Computed values

TiAl₃Ir₄Co₁₆ in P4̄3m was studied in r²SCAN (remark: doubtful), where its reflectance (589 nm) equals 59.95 %, its refractive index n (λ = 589 nm) equals 3.262, its imaginary part of the refractive index at 589 nm equals 3.797, its refractive index n (λ = 193 nm) equals 1.366 and its imaginary part of the refractive index at 193 nm equals 1.662.

A (110)-oriented surface of Mg₃PtAu₂ in P4/mmm (d_slab = 4.5 Å) was studied in PBEsol (remark: doubtful), where its D(E) averaged from about 0.2 eV below to about 0.2 eV above EF equals 0.501 states/eV per atom.